Calculated properties

lanthanum-doped wurtzite AlN (33.3% of cation sites), σ = 0, single SQS configuration, Al32La16N48 | DFT-PBEsol (remark: the same calculation in r2SCAN+rVV10 missed its lab check) | optical permittivity perpendicular to c: 6.69 | optical permittivity along c: 6.64
amorphous InGaZnO4 (cooled at 3 K/ps), O atom (bonded to 3 In and 1 Ga at 1.81 to 2.49 Å), defect-free, quenched sample 1 | DFT-r2SCAN (remark: such values missed their lab check; a learned potential made the glass; the sign means little, as η is near 1) | quadrupole coupling C_Q of ¹⁷O: 3.11 MHz | field-gradient asymmetry η: 0.96
gas-phase reaction Mo(EtCp)(CO)2(NO) + H2 → MoH(CO)2(NO) + EtCpH | transition-state theory on PBE0-D3(BJ) (remark: not checked against measurements; the saddle lies below the separated products; oxidative addition wasn't searched) | log10 of the rate per molecule in s⁻¹ under 100 Pa of the co-reactant (200 °C): -22.9 | log10 of the rate per molecule in s⁻¹ under 100 Pa of the co-reactant (300 °C): -17.0 | log10 of the rate per molecule in s⁻¹ under 100 Pa of the co-reactant (400 °C): -13.4
anatase titanium(IV) oxide, interstitial Cu (Cu_i) diffusion, path: the lowest for long-range travel, charge +2 | DFT-HSE06 (remark: not checked against measurements) | migration barrier: 0.96 eV | migration volume (positive if pressure raises the barrier): 1.3 Å³
amorphous In-Ga-Zn-O (In:Ga:Zn = 4:2:3), 13 O atoms (those within 4 Å of the defect) at an O vacancy holding one H (charge +1; as H on metal; the missing O was bonded to 1 In, 1 Ga and 2 Zn; nearest metals Zn at 1.9 Å, Zn at 2.0 Å, Ga at 2.9 Å, Ga at 3.0 Å and In at 3.7 Å) | DFT-r2SCAN (remark: not checked against measurements; a learned potential made the glass; includes a lasting rearrangement of the glass; without the cell's charged background, about 0.2 eV higher per unit of positive charge) | mean initial-state O 1s binding-energy shift (relative to the same atoms without the defect): 0.00 eV
clean m-ZrO2(-111), F atom (bonded to Zr of the surface) of reacted HF (split into F (on Zr) and H (on O)), surface coverage 0.75 nm⁻² | r2SCAN+rVV10 (remark: other products may be lower) | bond length F-Zr (to the surface): 2.05 Å | height above the adsorbate-free surface's top heavy atom: 0.3 Å
the gas-phase reaction CoCp(CO)2 → CoCp(CO) + CO | a collision-limit estimate on ωB97M-V//PBE0-D3(BJ) with Lindemann falloff (remark: not checked against measurements; unsure, as CCSD(T) disagrees; the products need a change of spin) | log10 of an upper bound on the rate constant in s⁻¹ (300 °C, in 100 Pa of N2): 5.4
polar orthorhombic (Pca21) Hf0.5Zr0.5O2 with Gd on 3.12% of the cation sites and Ta on 3.12% of the cation sites, stress-free, one quasi-random Hf15Zr15GdTaO64 cell, lowest unconstrained path found for polarization reversal in 32 formula units | HSE06 on r2SCAN+rVV10 geometries (remark: not checked against measurements) | switching barrier: 49.9 meV per formula unit
elementary step AlBrI* + * → AlBr* + I* on Al3Ta(110) with Al termination | harmonic transition-state theory on optB88-vdW//rev-vdW-DF2 (remark: the same calculation in rev-vdW-DF2 missed its lab check on barriers) | log10 of the forward rate constant in s⁻¹ (200 °C): 6.6 | log10 of the forward rate constant in s⁻¹ (300 °C): 7.6 | log10 of the forward rate constant in s⁻¹ (400 °C): 8.3
clean ruthenium (0001) surface, tetrakis(tert-butoxo)hafnium adsorbed on a full inhibitor layer of butanethiol (bound by BuSH → C4H9S* + ½ H2; 5.7 per nm²), less one molecule per cell,, lateral cell area: 1.57 nm² | rev-vdW-DF2//r2SCAN+rVV10 (remark: not checked against measurements) | molecular adsorption energy (negative if bound): -0.72 eV
α-cristobalite SiO2(101) with 4.9 Q³ silanols/nm², intact adsorbed TaCl5, surface coverage 0.61 nm⁻² | r2SCAN on r2SCAN+rVV10 geometries | shift of the vacuum level by the adsorbate (relative to the adsorbate-free surface): 0.22 eV
(111)-oriented tantalum(IV) carbide surface (Fm-3m, #225), 15.5 Å slab model cleaved between layers separated by 1.29 Å to expose carbon and tantalum on opposite faces, atomic positions optimized in the 1×1 cell | DFT-r2SCAN | work function (on the side cut with C outermost): 7.29 eV | work function (on the side cut with Ta outermost): 4.83 eV